Simulation summary

Formula, System, Method, Remark, Result
hydroxylated monoclinic HfO2(001) slab carrying 7.6 bridging OH groups per square nanometer, "band of the O-H stretch of OH bonded to three Hf (one mode per cell) at the reacting site before the step O-H* + O-HfCl3* → (O)2HfCl2* + HCl (earlier: HfCl4 binds at O-H and loses Cl as HCl; one surface proton had also moved), 1.1 nm² supercell", r2SCAN+rVV10, not checked against measurements, out-of-plane IR intensity per cell 0.9 km/mol
α-cristobalite SiO2(101) surface with 4.9 single silanol groups per nm², "band of the O-H stretch of weakly hydrogen-bonded OH bonded to Si (the higher in wavenumber of 2 such; 2 modes per cell) at the reacting site before the step O-H* + HfCp(NMe2)3 → O-Hf(C5H5)(NMe2)2* + HNMe2, 1.6 nm² supercell", r2SCAN+rVV10, such values missed their lab check in r2SCAN+rVV10, ω_harm (intensity-weighted mean) 3773 1/cm; harmonic frequency with H replaced by D 2748 1/cm